compound	space group	method	hole mass (harmonic mean over directions) [m_e]
orthorhombic SnTeO4	Cmmm, No. 65	PBEsol	0.616